Simulation summary

GGA-PBEsol run on Mg5 Nb1 O6 (C2/m, #12) (remark: doubtful: a missing or small moment may come from starting with too little spin, or none) finished: lowest zone-center optical phonon frequency (negative if imaginary) = 225.0 cm^-1
HSE06 hybrid DFT run on Zn1 Zr3 (Pm-3n, #223) finished: DOS within ~0.2 eV of E_F = 0.774 states/eV per atom
GW (G0W0 from PBE) run on Cd1 S3 Zn2 (I-4m2, #119), ε_biax = +3% in the (001) plane, all other strains zero finished: computed lowest direct bandgap = 2.421 eV
GGA-PBEsol run on ordered In0.8Al0.2N (I-4m2, #119) finished: Hill shear modulus = 61.15 GPa, Young's modulus E in the Hill approximation = 161.1 GPa, elastic stiffness coefficient c11 = 249.7 GPa, elastic stiffness coefficient c12 = 66.99 GPa, elastic stiffness coefficient c13 = 124.8 GPa, elastic stiffness coefficient c33 = 188.9 GPa
r2SCAN+D3(BJ)-ATM run on As2 S6 Ti1 (R3, #146) finished: m_e* = 2.11 m_e
DFT-LDA run on fluorite-type HgF2 (remark: doubtful: it includes the strain energy of another functional's geometry) finished: ΔE_f = -1.61 eV/atom [measured: formation enthalpy -418 kJ/mol (298 K)]
r2SCAN meta-GGA run on LaScCu2O2Te2 (P4mm) finished: average volume per atom = 18.7 Å^3/atom
r2SCAN meta-GGA run on ordered Mg0.25Zn0.75F2 (Immm, #71) finished: static dielectric constant ε_0 = 6.9